Calculated properties

BaRh2O6 (P-31m) was studied in DFT-PBEsol, where its D(E) averaged from about 0.2 eV below to about 0.2 eV above E_F equals 0.690 states/eV per atom.
Within rSCAN, Ag1 Al4 Cu2 Ir1 (P3m1) is found to have a D(E) averaged from about 0.2 eV below to about 0.2 eV above E_F of 0.221 states/eV per atom.
Within DFT-r2SCAN, Ge1 Pb1 Sn2 (I-42d) ([001] axis strained uniaxially by +0.75%) is found to have a D(E) averaged from about 0.2 eV below to about 0.2 eV above E_F of 0.078 states/eV per atom, a strain energy of 0.223 meV per atom and an applied uniaxial stress (σ > 0 for tension) of 0.321 GPa.
Within r2SCAN+SOC, Al1 Ir6 Zr1 (P4/mmm) is found to have a D(E) averaged from about 0.2 eV below to about 0.2 eV above E_F of 0.777 states/eV per atom.